DFT results

We ran rev-vdW-DF2 on SiHCl<sub>3</sub> adsorbed on Co-precovered (5.4 nm⁻²) Si-terminated CoSi<sub>2</sub>(111) (surface cell area 1.12 nm²) (remark: it may split as it lands) and found that its nearest-neighbour Cl_ads–Co_surf distance is 2.37 angstrom, its adsorbate Cl–Si bond length is 2.07 angstrom and its adsorbate Si–H bond length is 1.48 angstrom.